Crystal, Space group, Case, Theory, Remark, Result
tetragonal Hf4NbC5, "I4/mmm, no. 139", -, SCAN, -, density of states within about 0.4 eV of the Fermi level 0.190 states/eV per atom
trigonal CoPtNi, "P3m1, no. 156", -, GGA-PBE, -, density of states within about 0.4 eV of the Fermi level 1.208 states/eV per atom; spin polarisation near the Fermi level -66.94 %; largest spin moment on one atom 1.894 μB
cubic Si7C, "P-43m, no. 215", "B_C, on 1 of 4 sublattice sites", GFN1-xTB (tight binding), -, density of states within about 0.4 eV of the Fermi level 0.238 states/eV per atom
trigonal TaNb3V2N6, "P3m1, no. 156", "W_Nb (site 2 of 3), dopant: W, 11.1%", r²SCAN, -, density of states within about 0.4 eV of the Fermi level 0.115 states/eV per atom
tetragonal LaYAl4, "I-4m2, no. 119", -, GGA-PBEsol, -, density of states within about 0.4 eV of the Fermi level 0.577 states/eV per atom
monoclinic Nb2CN, "Pm, no. 6", "Ta_Nb (site 5 of 8), on 1 of 16 sublattice sites", r2SCAN+rVV10, "doubtful: the cells may differ in a second way, such as a distortion that only some of them made, so their differences needn't come from the stated change", density of states within about 0.4 eV of the Fermi level 0.342 states/eV per atom
ZrTi3Nb2N6, P4/mmm, -, SCAN, -, density of states within about 0.4 eV of the Fermi level 0.425 states/eV per atom
CoNi3Si4, R3, "C substituting for Si (next to 1 Co, 6 Ni and 6 Si), 1 in 16", r²SCAN, -, density of states within about 0.4 eV of the Fermi level 0.307 states/eV per atom
PdNb2S3Se3, -, "neutral Nb vacancy (next to 4 S and 3 Se) in a sheet, 27-atom cell", r²SCAN, -, density of states within about 0.4 eV of the Fermi level 0.188 states/eV per atom
rhombohedral ordered Zr0.4Ti0.6N, "R-3m, no. 166", "P_N (site 3 of 3), dopant: P, 20%", PW91, -, density of states within about 0.4 eV of the Fermi level 0.447 states/eV per atom
Ru2FeSi, Fm-3m, "Au substituting for Ru, 1 in 16", GGA-PBE, -, density of states within about 0.4 eV of the Fermi level 0.663 states/eV per atom; spin polarisation near the Fermi level 11.22 %; largest spin moment on one atom 3.083 μB
orthorhombic TiSe, "Pnma, no. 62", "(010)-oriented surface, 5.1 Å thick film", GGA-PBE, -, density of states within about 0.4 eV of the Fermi level 0.895 states/eV per atom